DFT results

Calculations on Ti2SnSi3C6 in P1 with HSE06 hybrid DFT yield a volume per atom of 12 A^3/atom.

With GGA-PBEsol, we obtain for O6 Sn2 Ti1 in P3̄1m, trigonal (using the ZrSn₂O₆ cell parameters) a Hill shear modulus of 89.68 GPa, a VRH-averaged elastic modulus E of 221.8 GPa, an elastic tensor component C11 of 273.7 GPa, an elastic tensor component C12 of 111.1 GPa and an elastic tensor component C13 of 80.15 GPa.

With PET-OMat-S (machine-learned potential), we obtain for Au1 Ga2 In1 La1 in Imm2, orthorhombic a volume per atom of 23 A^3/atom.

Calculations on C2H6O6 in P21/c (at 1.5 GPa) with DFT-LDA yield an average electron effective mass of 3.79 m_0.

With PBEsol+U, we obtain for F6 Ni1 Ta1 in P4/mmm, tetragonal (P4/mmm configuration, 33% heteroatomic pairs) a volume per atom of 16 A^3/atom.

Experimentally, Ag2Se (β, orthorhombic, P212121) has a band gap of 0.15 eV (bulk). Calculations on Ag2Se in P-3m1 with HSE06 hybrid DFT yield a computed VBM–CBM gap of 0.0 eV.

With PBEsol+SOC, we obtain for Si2 W3 Zr1 in Fmm2, orthorhombic a computed VBM–CBM gap of 0.0 eV.

Calculations on Ag4 Cu4 Rh1 in I4/mmm, tetragonal with GGA-PBEsol yield a ΔEf of 0.1 eV/atom.

With EV93, we obtain for Al2 As2 Ga3 In1 Sb4 in P1, triclinic (uniaxial strain ε = +1% along [010]) a computed VBM–CBM gap of 0.6 eV.

Calculations on Cl3 H4 N1 Sn1 in R3, rhombohedral with r2SCAN meta-GGA yield an average electron effective mass of 0.71 m_0.

With PET-OMAD-S (machine-learned potential), we obtain for Ge6 Mo1 Ti2 in C222, orthorhombic a Hill shear modulus of 93.28 GPa, a VRH-averaged elastic modulus E of 227.2 GPa, a ν (Hill average) of 0.218, a vL (polycrystal) of 5.827 km/s, a transverse acoustic velocity vT in polycrystalline form of 3.501 km/s and a Debye temperature ΘD from the average sound velocity of 465.3 K.

With SCAN, we obtain for Nb₂CSb MAX phase (remark: doubtful: it includes the strain energy of another functional's geometry) a ΔEf of -0.5 eV/atom.